r²SCAN gives Pt6BaB3 (space group P1, #1) a cell volume per atom of 16.4 Å³/atom.

r²SCAN gives Ir6Ti5Sc (space group Immm, #71) a computed Eg (with SOC) of 0.00 eV.

r²SCAN+U+rVV10 predicts that FeK2CsCl5 (space group I4/mcm, #140) has a m*_DOS (electrons) of 22 mₑ, an effective density of states for electrons at T = 300 K of 2.6e+21 cm⁻³, a gap to the next-higher conduction band in the same spin channel of 0.42 eV, a valence band DOS mass of 18 mₑ, a hole effective density of states (Nv) at 300 K of 1.9e+21 cm⁻³ and an energy separation to the next valence band of the same spin of 0.58 eV.

r²SCAN+rVV10 gives CaSn5Te6 (space group C2/m) a C46 of 21.4 GPa.